[HSE06 ΔSCF on r²SCAN+rVV10 geometries] pristine MgO (100) facet, surface Mg atom (bonded to 4 O, and to O of the adsorbate; level with the adsorbate-free surface's top heavy atom; one of 3 alike) beside intact adsorbed Mo(CO)6, at a coverage of 0.71/nm² (remark: its lab check passed, but had no case like this; a bond of the surface opens): E_B(Mg 2p3/2) − E_B(substrate Mg 2p3/2) = 0.99 eV
[RPBE ΔSCF on r²SCAN+rVV10 geometries] TiN(111) slab capped by a complete layer of NH in place of the next N plane, Mg atom (in C5H5Mg; bonded to 5 C, and to 3 N of the surface) of the adsorbed product of the step N-H* + MgCp2 → N-Mg(C5H5)* + CpH, at a coverage of 1.08/nm² (remark: not checked against measurements; an idealized termination; the product may have lower forms): core-level Mg 2p3/2 binding-energy shift (relative to Mg bonded to 10 C in gaseous MgCp2, after adding the adsorbate-free surface's work function) = -3.75 eV
[HSE06 ΔSCF on r²SCAN+rVV10 geometries] amorphous Al2O3 with 7.2 F per nm², Mg atom (bonded to 6 C, and to 2 F of the surface) of intact adsorbed MgCp2, coverage 0.90 per nm² (remark: not checked against measurements; one small patch, and a learned potential made the glass; the surface is metastable, as it has a lower form; partly dissociated, with a bond stretched by over 18%; a bond of the surface opens): core-level shift ΔE_B of Mg 2p3/2 referenced to Mg bonded to 10 C in isolated Cp2Mg molecules = 1.01 eV
[RPBE ΔSCF on r²SCAN+rVV10 geometries] pristine NiSi(010) in the Pnma setting with b as the smallest lattice parameter, Mg atom (bonded to 5 C, and to 2 Ni and Si of the surface) of adsorbed MgCp2 (with a ligand detached from its metal), at a coverage of 0.89/nm² (remark: not checked against measurements; the thin slab distorts; the surface is metastable, as it has a lower form; partly dissociated, with a bond stretched by over 18%; at best metastable, as a reacted form is lower): core-level Mg 2p3/2 binding-energy shift (relative to Mg bonded to 10 C in gaseous MgCp2, after adding the adsorbate-free surface's work function) = -1.55 eV